{"formula": "clean Cu(111)", "case": "reaction HfI4 → HfI3* + I* at a full inhibitor layer of butanethiol (bound by BuSH → C4H9S* + ½ H2; 6.1 per nm²), slab cell with a surface area of 1.48 nm²", "xc": "r2SCAN+rVV10", "remark": "an inhibitor lifts off the surface, over an unknown barrier; an unconfirmed saddle; includes a rearrangement of the surface; the inhibitors move aside, over an unknown barrier", "Bader charge on the reacting Cu atom in the transition state [e]": 0.07, "Bader charge on the reacting Hf atom in the transition state [e]": 2.04, "Bader charge on the reacting I atom in the transition state [e]": -0.55}